We ran r²SCAN+rVV10 with HSE06 band edges on Pn-3m Cu2O(111) on Fm-3m ZrO2(111) and found that its hole barrier from Cu$_{2}$O into ZrO$_{2}$ is 2.34 eV and its electron barrier from ZrO$_{2}$ into Cu$_{2}$O is -0.704 eV.
When Ba$_{3}$As$_{14}$(011)/SrAu$_{2}$O$_{4}$(112) is calculated with r²SCAN+rVV10 with HSE06 band edges, the hole barrier from Ba$_{3}$As$_{14}$ into SrAu$_{2}$O$_{4}$ is 1.26 eV and the electron barrier from SrAu$_{2}$O$_{4}$ into Ba$_{3}$As$_{14}$ is -0.106 eV.
We ran r²SCAN+rVV10 with HSE06 band edges on P63/mmc WS2(0001) on R-3 Y6WO12(11-20) and found that its hole barrier from WS$_{2}$ into Y$_{6}$WO$_{12}$ is 0.0647 eV and its electron barrier from Y$_{6}$WO$_{12}$ into WS$_{2}$ is -2.85 eV.
When zinc oxide (10$\bar{1}$0)/calcium metaantimonate (10$\bar{1}$1) is calculated with r²SCAN+rVV10 with HSE06 band edges, the hole barrier from ZnO into CaSb$_{2}$O$_{6}$ is 1.51 eV and the electron barrier from CaSb$_{2}$O$_{6}$ into ZnO is -0.770 eV.
When trigonal silicon nitride (10$\bar{1}$0)/tungsten disulfide (0001) is calculated with r²SCAN+rVV10 with HSE06 band edges, the hole barrier from Si$_{3}$N$_{4}$ into WS$_{2}$ is -0.162 eV and the electron barrier from WS$_{2}$ into Si$_{3}$N$_{4}$ is 4.48 eV.
We ran r²SCAN+rVV10 with HSE06 band edges on Fm-3m RbCl(110) on R-3m RbTmO2(0001) (remark: 4f levels left out) and found that its hole barrier from RbCl into RbTmO$_{2}$ is -4.54 eV and its electron barrier from RbTmO$_{2}$ into RbCl is -3.36 eV.
We ran r²SCAN+rVV10 with HSE06 band edges on Ba$_{4}$Sb$_{2}$O(101)/rhombohedral alumina(01$\bar{1}$2), coincidence cell 2 and found that its hole barrier from Ba$_{4}$Sb$_{2}$O into Al$_{2}$O$_{3}$ is 4.66 eV and its electron barrier from Al$_{2}$O$_{3}$ into Ba$_{4}$Sb$_{2}$O is -2.58 eV.
When sodium chloride (100)/thulium oxyiodide (001), coincidence cell 2 is calculated with r²SCAN+rVV10 with HSE06 band edges (remark: 4f levels left out), the hole barrier from NaCl into TmOI is -1.02 eV and the electron barrier from TmOI into NaCl is 1.65 eV.
When zirconium oxysulfide (110)/indium phosphide (110) is calculated with r²SCAN+rVV10 with HSE06 band edges, the hole barrier from ZrOS into InP is -1.65 eV and the electron barrier from InP into ZrOS is 0.455 eV.
When rubidium fluoride (100)/BaHfN$_{2}$(001) is calculated with r²SCAN+rVV10 with HSE06 band edges, the hole barrier from RbF into BaHfN$_{2}$ is -5.64 eV and the electron barrier from BaHfN$_{2}$ into RbF is -0.0452 eV.
When strontium bismuth tantalate (100)/cubic carbon(100) is calculated with r²SCAN+rVV10 with HSE06 band edges, the hole barrier from SrBi$_{2}$Ta$_{2}$O$_{9}$ into C is -1.38 eV.
We ran r²SCAN+rVV10 with HSE06 band edges on R-3c Al2O3(01-12) on R-3m CdCN2(01-12), fit 2 and found that its hole barrier from Al$_{2}$O$_{3}$ into CdCN$_{2}$ is -1.38 eV and its electron barrier from CdCN$_{2}$ into Al$_{2}$O$_{3}$ is 3.22 eV.
We ran r²SCAN+rVV10 with HSE06 band edges on calcium oxide (100)/calcium magnesium nitride (10$\bar{1}$1), coincidence cell 2 and found that its hole barrier from CaO into CaMg$_{2}$N$_{2}$ is -1.94 eV and its electron barrier from CaMg$_{2}$N$_{2}$ into CaO is 0.0687 eV.
When indium monoselenide (0001) [P6$_{3}$/mmc]/thallium indium diselenide (100) is calculated with r²SCAN+rVV10 with HSE06 band edges, the hole barrier from InSe into TlInSe$_{2}$ is 0.0240 eV and the electron barrier from TlInSe$_{2}$ into InSe is 0.197 eV.
When sodium fluoride (100)/magnesium telluride (10$\bar{1}$0), coincidence cell 2 is calculated with r²SCAN+rVV10 with HSE06 band edges, the hole barrier from NaF into MgTe is -4.83 eV and the electron barrier from MgTe into NaF is 0.895 eV.
We ran r²SCAN+rVV10 with HSE06 band edges on P63/mmc InSe(0001) on Pnma BaI2(001) and found that its hole barrier from InSe into BaI$_{2}$ is 0.0857 eV and its electron barrier from BaI$_{2}$ into InSe is -2.69 eV.